| compound | symmetry | system | method | Seebeck coefficient at 900 K (doping 1e+18 per cm³) [μV/K] | Seebeck coefficient at 900 K (doping 1e+19 per cm³) [μV/K] | Seebeck coefficient at 900 K (doping 1e+20 per cm³) [μV/K] | Seebeck coefficient at 900 K (doping 1e+21 per cm³) [μV/K] |
|---|---|---|---|---|---|---|---|
| Cu2O | Cmcm | electrons | HSE06 + spin-orbit coupling | -652 | -454 | -259 | -90 |